First-principles data

| Compound | Case | Method | Remark | Result |
|---|---|---|---|---|
| (110)-oriented silicon with hydrogen surface termination outside the reaction site | band of the antisymmetric Si-Cl stretch of Cl bonded to Si (one mode per cell) at the reacting site after the step SiHCl3(g) → SiHCl2* + Cl* (at two bonded surface atoms (bare Si and bare Si)), 1.3 nm² surface cell | PBEsol | not checked against measurements; the product may have lower forms; rough, from few k-points | infrared intensity (per cell, summed over both in-plane directions) 130 km/mol |
| hydroxylated (101) face of α-cristobalite SiO2 with 4.9 OH nm⁻² present as single silanols | band of the antisymmetric Si-O stretch of O bonded to two Si (one mode per cell) at the reacting site after the step O-H* + SiPh(OMe)3 → O-SiPh(OMe)2* + MeOH, 1.6 nm² surface cell | PBEsol | not checked against measurements; the product may have lower forms | infrared intensity (per cell, field normal to the surface) 260 km/mol |
| β-Si3N4(0001) with 6.0 NH2 and 6.0 NH per nm² | band of the rock of CH3 bonded to N (mixed with the antisymmetric N-C stretch of CH3 bonded to N; the 2nd highest in wavenumber of 3 such; 10 modes per cell) at the reacting site after the step N-H* + Hf(NMe2)4 → N-Hf(NMe2)3* + HNMe2, 1.5 nm² cell | PBEsol | not checked against measurements; the product may have lower forms | infrared intensity (per cell, field normal to the surface) 6.5 km/mol |